Simulation summary

Task: estimate the hybrid DFT (HSE06) result for an O vacancy near the interface between monoclinic ZrO2(001) and amorphous SiO2, ZrO2 on top (site 5.9 Å inside monoclinic ZrO2, counted from interface 1, coordinated to 3 Zr) (remark: one site in one model; this method missed its lab check).
Answer: optical charge-transition level (0 → -1) above E_V of m-ZrO2 5.62 eV, E_rel (q: 0 → -1, after the vertical transition) 0.57 eV, optical charge-transition level (-1 → 0) above E_V of m-ZrO2 4.29 eV, E_rel (q: -1 → 0, after the vertical transition) 0.76 eV and mass-weighted displacement ΔQ between charge states 0 and -1 1.8 amu^½ Å